We ran hybrid DFT (HSE06) on a Zn atom (bonded to 4 O at 1.94 to 2.04 Å; 3.0 Å from the defect's centre; 6.7 Å into the amorphous InGaZnO4 from the other interface) at an O vacancy with added 2 H (charge +4; 6.3 Å into the amorphous InGaZnO4 from the interface) in a stack of amorphous InGaZnO4 capped with amorphous Al2O3 (remark: one small model of the interface; includes a wider rearrangement of the stack; an unsure alignment; the passivant doesn't stay bonded at the defect) and found that its ground-state Zn partial charge from intrinsic atomic orbitals is 1.51 e.